Calculated properties

| crystal | space group | case | functional | remark | result | observed |
|---|---|---|---|---|---|---|
| Br₂CsFPb | P4/mmm, tetragonal | - | SevenNet-l3i5 (machine-learned potential) | - | E_form -1.8 eV/atom | - |
| In₂Ni₃Sb₂ | C2/m, monoclinic | strained +4.5% in shear between [100] and [010] | PBE | - | electronic density of states near the Fermi level (within about 0.2 eV) 0.490 states/eV per atom; energy difference ΔE with respect to the unstrained lattice 3.449 meV/atom; shear stress 1.368 GPa | - |
| CdMgSSe | Pmm2, orthorhombic | - | r2SCAN | - | K_0 55 GPa | - |
| MnO₆RuSr₃ | R3̄c, rhombohedral | - | PBE+U | - | largest local spin magnetic moment μ_spin 4.520 Bohr magnetons | - |
| Co₃NiSi₄ | R3, rhombohedral | (0001) plane strained biaxially by -2% | PBEsol | - | strain perpendicular to the (0001) plane 1.642 % | - |
| SSeTi | - | nanosheet | PBEsol | doubtful | E_vac − E_CBM 5.8 eV | - |
| BaS₃Zr | P6₃/mmc, hexagonal | - | PET-MAD-S 1.6 (machine-learned potential) | - | E_form -2.1 eV/atom | - |
| B2 CoSi | - | - | PET-OMat-S (machine-learned potential) | - | relative energy vs. the P213 polymorph 201.2 meV/atom | - |
| B₃N₄Sb | P6̄m2, hexagonal | - | rev-vdW-DF2 | - | electronic density of states near the Fermi level (within about 0.2 eV) 0.301 states/eV per atom | - |
| HfVS4 | Pc | - | TPSS | - | largest local spin magnetic moment μ_spin 1.161 Bohr magnetons | - |
| S₂Sb₂SnTe₂ | - | nanosheet, both in-plane lattice constants changed by +2% | HSE06@PBE | - | calculated lowest direct band-gap energy E_dir 0.646 eV | - |
| MoTe2 | - | sheet, -1.2% biaxial strain in its plane | LDA | - | ionization potential (IP) 5.1 eV | - |
| TiGeSi | Fdd2 | +1.5% uniaxial strain along [010] | PBEsol | - | electronic density of states near the Fermi level (within about 0.2 eV) 0.379 states/eV per atom; energy difference ΔE with respect to the unstrained lattice 3.741 meV/atom; stress along the uniaxial loading direction (positive for tension) 5.207 GPa | - |
| Mo2SSe3 | Imm2 | +1% biaxial strain in the (010) plane | LDA | - | m_e* 0.60 m_e | - |
| HfGe2TiO8 | C2/m | +1% biaxial strain in the (010) plane | PBEsol | - | cell volume per atom 11 Å³ per atom | - |
| Mo3Ir | Pmm2 | - | LAK | doubtful: it includes the strain energy of another functional's geometry | E_form 0.1 eV/atom | - |
| Ag₂CuIr₃ | P3m1, trigonal | - | r2SCAN | - | electronic density of states near the Fermi level (within about 0.4 eV) 0.840 states/eV per atom | - |
| InSb | F-43m | on the lattice of GaSb | WC | - | calculated lowest direct band-gap energy E_dir 0.731 eV | unstrained InSb (sphalerite, F-43m): band gap = 0.18 eV (at Γ) |
| ordered InSe₀.₇₅S₀.₂₅ | P3m1, trigonal | - | LDA | doubtful: the gap is so narrow that the bands may be inverted | m_e* 0.06 m_e | - |
| C₂SbV | - | nanosheet, both in-plane lattice constants changed by +2.4% | PBE | doubtful | E_vac − E_CBM 5.2 eV | - |
| AuCuO₂ | R3̄m, rhombohedral | - | PBEsol | - | density 8.668 g/cc; average nearest-neighbor distance ⟨d_NN⟩ 1.886 Å; lattice constant a 3.479 Å; c 16.04 Å; ⟨d_NN⟩ (Au site, 6-fold coordination) 2.197 Å | - |
| As₂B₄InN₃ | Cm, monoclinic | - | r²SCAN+D3(BJ) | - | density 4.188 g/cc; average nearest-neighbor distance ⟨d_NN⟩ 1.614 Å; lattice constant a 8.218 Å; lattice parameter b 6.890 Å; c 5.120 Å; lattice angle β of the conventional cell 106.8 ° | - |
| O₈Si₃Ti | R3m, rhombohedral | - | SevenNet-l3i5 (machine-learned potential) | - | E_form -2.8 eV/atom | - |
| As₂Ga₆P₃Sb | Cm, monoclinic | - | GFN1-xTB (tight binding) | - | lowest optical-branch frequency at the BZ center (negative for an imaginary mode) 37.12 cm-1 | - |
| ordered NiGe₀.₅Si₀.₅ | Pmc2₁, orthorhombic | (001) plane strained biaxially by +1.2% | PBE | - | electronic density of states near the Fermi level (within about 0.2 eV) 0.293 states/eV per atom | - |
| CdGa2Te4 | I-4 | on the lattice of CdIn2Te4 | HSE06@PBE | - | calculated bandgap energy 1.4 eV | - |
| Ca₂FeNbO₆ | Amm2, orthorhombic | - | PBE | - | cell volume per atom 12 Å³ per atom | - |
| MnB2 | P6/mmm | - | BLYP | not the ground state | E_form -0.2 eV/atom | formation enthalpy = -0.3252 eV/atom (298 K) |
| CdS | P3m1, trigonal | (0001) plane strained biaxially by -3% | r2SCAN | - | hole effective mass m_h* harmonically averaged over directions 0.389 m_e; energy difference ΔE with respect to the unstrained lattice 14.99 meV/atom; average of the two in-plane principal stresses (tension taken as positive) -3.005 GPa | unstrained CdS (wurtzite, P63mc): hole mass = 0.8 m_e |
| ZrTe2 | P-3m1 | +1% biaxial strain in the (0001) plane, other dimensions held | TPSS | - | electronic density of states near the Fermi level (within about 0.2 eV) 0.311 states/eV per atom; average Fermi velocity 5.187 10⁵ m/s | - |
| BiLaO₆ScY | Pm, monoclinic | - | PBEsol | - | E_form -2.8 eV/atom | - |
| ordered Ge₀.₂₅Si₀.₇₅C | Cm, monoclinic | - | PBEsol | - | electronic density of states near the Fermi level (within about 0.2 eV) 0.161 states/eV per atom | - |